Simulation summary

tetragonal Cs₂Ag₂ZrTe₄ in P4₂/mcm by r2SCAN → ρ 5.31 g cm⁻³, ΔE vs. competing phases -48 meV atom⁻¹, cohesive energy (E_coh) 3.39 eV per atom
tetragonal FeAl₃Si₂ in I4̄2m by r2SCAN → magnetic moment per atom 0.0 μB per atom
orthorhombic KNaNi₂F₆ in Pmc2₁ by r2SCAN → ρ 4.00 g cm⁻³, ΔE vs. competing phases 23 meV atom⁻¹, cohesive energy (E_coh) 4.24 eV per atom
tetragonal Fr₂GeTe₅ in I4/mcm, spin-paired calculation by r²SCAN+rVV10 → volume per atom 40 Å³ per atom
tetragonal BaAg₂GeS₄ in I4̄2m by HSE06 → computed Eg^dir 2.09 eV
MgZrRu2 in Fm-3m by PBE → ρ 8.10 g cm⁻³, ΔE vs. competing phases 93 meV atom⁻¹, cohesive energy (E_coh) 5.59 eV per atom, density of states at the Fermi level 0.99 per eV per atom
cubic Fe₃S₄ in Fd3̄m by PBE → ρ 4.63 g cm⁻³, ΔE vs. competing phases 137 meV atom⁻¹, cohesive energy (E_coh) 4.24 eV per atom, density of states at the Fermi level 0.81 per eV per atom; vs experiment: density = 4.079 g/cm³ (300 K)
SrCa2Ga6 in P6/mmm by r2SCAN → ΔEf -0.6 eV per atom
PdSeCl in P-1 by r²SCAN+rVV10 → ρ 5.60 g cm⁻³, ΔE vs. competing phases 42 meV atom⁻¹, cohesive energy (E_coh) 3.34 eV per atom
hexagonal Zr₆NiSb₂ in P6̄2m by PBE → volume per atom 21 Å³ per atom
orthorhombic KMnVF₆ in Imma by r²SCAN+U → volume per atom 16 Å³ per atom
zinc-blende MgS by HSE06 → computed Eg^dir 4.53 eV
orthorhombic Mn₃Ir₄ in Immm by r2SCAN → ΔEf -0.4 eV per atom
monoclinic Lu₂NiHfO₆ in P2₁/c by r²SCAN+U → ΔEf -3.3 eV per atom
hexagonal Ba₂Ga₃Si in P6̄m2 by r2SCAN → ρ 5.09 g cm⁻³, cohesive energy (E_coh) 3.43 eV per atom, density of states at the Fermi level 0.52 per eV per atom
Rb3SiF7 in P4/mbm by r2SCAN → ρ 3.83 g cm⁻³, cohesive energy (E_coh) 4.51 eV per atom
orthorhombic CaPdGa₂ in Cmcm by r2SCAN → modulus of rigidity 29 GPa, modulus of elasticity 77 GPa
orthorhombic ZrNiBe in Pnma by r2SCAN → ρ 6.50 g cm⁻³, ΔE vs. competing phases 16 meV atom⁻¹, cohesive energy (E_coh) 5.10 eV per atom, density of states at the Fermi level 0.65 per eV per atom
triclinic Na₇Re₂N₇ in P1̄ by HSE06 → computed Eg^dir 2.72 eV
trigonal HgBF₄ in P3m1 by r2SCAN → ΔEf -2.5 eV per atom
monoclinic Cs₅Co₂F₁₂ in P2/m by r²SCAN+U → ρ 4.36 g cm⁻³, ΔE vs. competing phases 1 meV atom⁻¹
BeO in P63/mmc by r²SCAN+rVV10 → modulus of rigidity 78.2 GPa, modulus of elasticity 190 GPa; vs experiment: BeO (P63mc): shear modulus = 162 GPa, Young's modulus = 352 GPa (fibre, tensile modulus)
tetragonal CsCl₅ in I4/mmm by r2SCAN → electronic contribution to the dielectric constant from r2SCAN 4.60
orthorhombic Rb₂O₂ in Immm by G0W0@r²SCAN, before the exciton → one-shot GW bandgap before subtracting the exciton binding energy 4.49 eV